Formula	System	Theory	Remark	Result
germanium (100)-(2×1) with a single chlorine on each dimer atom	etch step (*Ge)2GeCl2 + HCl(g) → (*Ge)GeCl3 + *GeH (HCl breaking the Ge-Ge back bond; once the site has reacted with 1 HCl), lateral cell area of 1.28 nm²	transition-state theory on r2SCAN+rVV10	this method missed its lab check on barriers; includes the strain of a crowded layer	log10 of the rate per vacant site in s⁻¹ for barrier crossing from the gas phase, 1 Torr and 25 °C -19.2; log10 of the rate per vacant site in s⁻¹ for barrier crossing from the gas phase, 1 Torr and 250 °C -9.7; log10 of the rate per vacant site in s⁻¹ for barrier crossing from the gas phase, 1 Torr and 600 °C -4.6; log10 of the rate constant (s⁻¹) from the adsorbed state at 25 °C -13.3; log10 of the rate constant (s⁻¹) from the adsorbed state at 250 °C -2.8
free pair of neutral rhenium and gold atoms	putative electronic ground state	scalar-relativistic r2SCAN	-	energy of the HOMO with the atoms 1.6 Å apart -4.03 eV; energy of the HOMO with the atoms 1.8 Å apart -4.02 eV; energy of the HOMO with the atoms 2 Å apart -4.01 eV; energy of the HOMO with the atoms 2.2 Å apart -4.43 eV; energy of the HOMO with the atoms 2.4 Å apart -4.71 eV
amorphous Al3O3N	one Ar atom, at one cell's lowest site, centred 2.48 Å from the nearest atom of the undisturbed glass, closest contact Ar to O 2.71 Å	PBE0-D3(BJ) on r2SCAN+rVV10 geometries	not checked against measurements; a learned potential made the glass	insertion energy (from the gas phase, negative when bound) 0.97 eV
O2 on the Co/Si-terminated (100) surface of CoSi	-	detailed balance with unit sticking on RPBE//rev-vdW-DF2	the same calculation in rev-vdW-DF2 missed its lab check on binding energies; some starts fell apart, so it may be short-lived	log10(k_des/s⁻¹) at 200 °C -0.8; log10(k_des/s⁻¹) at 300 °C 2.2; log10(k_des/s⁻¹) at 400 °C 4.3